Computed values

near-interface Ge dangling-bond defect backed by one Ge and two Si at SiO2 on relaxed Si0.25Ge0.75(001), 1.4 Å into the Si0.25Ge0.75 from interface 1, total charge 0, reaction: Ge• + NH3 → Ge-NH2 + H
functional: r2SCAN+rVV10
remark: one path at one site in one model; the released atom ends up bonded, not free; an end point may not be fully relaxed; the products have a lower arrangement; not checked against measurements
reverse barrier: 0.70 eV

thermal ALD of Rh on Rh(100) from Rh(cod)Cp, then HCOOH, doses: 10 Pa for 2 s then 100 Pa for 10 s, with 5 s purges, cod: 1,5-cyclooctadiene
functional: a mean-field microkinetic model on rev-vdW-DF2 (worse than guessing on published processes)
remark: this model missed its lab check; the model has no sink for the precursor's carbon, so any that stays limits growth; no growth of Rh, with solid C favoured; that may be false, as this functional puts deposition too far uphill
net number of Rh atoms deposited per unit area per cycle at 100 °C: 0.00 atoms/nm²
net number of Rh atoms deposited per unit area per cycle at 200 °C: 0.00 atoms/nm²
net number of Rh atoms deposited per unit area per cycle at 300 °C: 0.015 atoms/nm²

a bilayer of GaSe-type Ga2SSe (S-Ga-Ga-Se from the bottom) on GaSe in AbbA AbbA stacking, sites lettered from the bottom, anions in capitals, strained to a common lattice
functional: optB86b-vdW
remark: not checked against measurements
Δφ (electrostatic potential in vacuum, above minus below): 281.7 mV

ordered Hf0.5Zr0.5O2 [No. 7], nitrogen dopant on an oxygen site paired with an yttrium dopant on a zirconium site, polar orthorhombic phase, Hf and Zr in alternate (001) planes, charge +3, spin 1/2, on the O site with 1 Hf and 2 Zr at a mean 2.11 Å, about C1 symmetry, nucleus: O with 2 Hf at 2.06 to 2.36 Å and 2 Zr at 2.16 to 2.22 Å, 3.5 Å from the atom with the most spin
functional: HSE
a_iso(¹⁷O): -2.95 MHz
electron–nuclear dipolar coupling constant T for ¹⁷O (A∥ = A_iso + 2T): -1.52 MHz
spin-up minus spin-down electron count in the atom's Voronoi cell: 0.008 electrons
atomic p spin population ρ_p (PAW sphere): 0.006 electrons